DFT results

Cu2S in P43212, F on S's site | DD-RSH-CAM (remark: further charges may be stable) | (-1/+1) transition level above the valence band 1.20 eV | (-1/+1) transition level below the conduction band 0.57 eV
Ag2CdGeTeSe3 in Cm, #8, strontium-for-silver substitution | r²SCAN+rVV10 with HSE06 band edges | (0/+1) donor level above the valence band 0.69 eV | (0/+1) donor level below the conduction band 0.01 eV
delafossite CuRhO2 in R-3m, #166, rhodium interstitial | HSE06 | (+1/+2) double donor level above the valence band 0.19 eV | (+1/+2) double donor level below the conduction band 2.07 eV | (0/+1) donor level above the valence band 0.97 eV | (0/+1) donor level below the conduction band 1.29 eV
Li5TlO4 in P42/nmc, #137, vacancy on the oxygen sublattice, site 8g at 0.25 0.64 0.02 | DD-RSH-CAM (remark: further charges may be stable) | (+1/+2) double donor level above the valence band 2.48 eV | (+1/+2) double donor level below the conduction band 2.40 eV | (0/+1) donor level above the valence band 2.74 eV | (0/+1) donor level below the conduction band 2.14 eV